Calculated properties

compound; space group; theory; result
F₆FeNaNi; P-31c, trigonal; r2SCAN+U; "nearest neighbours (Fe–F) 1.95 Å; nearest neighbours (Ni–F) 2.01 Å; nearest neighbours (Na–F) 2.32 Å"
Bi₄LaRh₆; P-6m2, hexagonal; r2SCAN meta-GGA; "nearest neighbours (Rh–Bi) 2.65 Å; nearest neighbours (La–Bi) 3.32 Å"
In₂SZr₆; Fm-3m, cubic; r2SCAN meta-GGA; "nearest neighbours (Zr–S) 2.48 Å; nearest neighbours (Zr–In) 3.29 Å"
C₁₄H₃₀N₂O₁₄; P-1, triclinic; r2SCAN+rVV10; "nearest neighbours (H–O) 0.97 Å; nearest neighbours (H–N) 1.04 Å; nearest neighbours (C–H) 1.08 Å; nearest neighbours (C–O) 1.23 Å"
MnZr2TaO8; C2/m; r2SCAN+U; "nearest neighbours (Ta–O) 1.95 Å; nearest neighbours (Mn–O) 1.96 Å; nearest neighbours (Zr–O) 2.05 Å"
ordered TiMnFeGa₀.₅Al₀.₅; P-4m2, tetragonal; r2SCAN meta-GGA; "nearest neighbours (Fe–Al) 2.61 Å; nearest neighbours (Mn–Ga) 2.61 Å; nearest neighbours (Ti–Fe) 2.61 Å; nearest neighbours (Ti–Mn) 2.61 Å"
La2NiMnO6; C2/m; r2SCAN+U; "nearest neighbours (Mn–O) 1.90 Å; nearest neighbours (Ni–O) 2.03 Å; nearest neighbours (La–O) 2.40 Å"
Am4CmN5; I4/m; r2SCAN meta-GGA; "nearest neighbours (Am–N) 2.48 Å; nearest neighbours (Cm–N) 2.50 Å"